Sc2Mg3Zr3 (Amm2) / r2SCAN / avg. Bader vol. (Sc): 16.1 Å³ / avg. Bader vol. (Mg): 11.9 Å³ / avg. Bader vol. (Zr): 39.1 Å³
triclinic C18H15Cl3O2 (P-1) / r2SCAN+rVV10 / avg. Bader vol. (C): 10.5 Å³ / avg. Bader vol. (H): 5.9 Å³ / avg. Bader vol. (O): 14.3 Å³ / avg. Bader vol. (Cl): 32.8 Å³
Ca3Rh4Sn4 (I-43m) / r2SCAN / avg. Bader vol. (Ca): 15.7 Å³ / avg. Bader vol. (Rh): 23.4 Å³ / avg. Bader vol. (Sn): 28.4 Å³
cubic CoFe2Ti (F-43m) / r2SCAN / avg. Bader vol. (Ti): 9.3 Å³ / avg. Bader vol. (Fe): 13.0 Å³ / avg. Bader vol. (Co): 13.8 Å³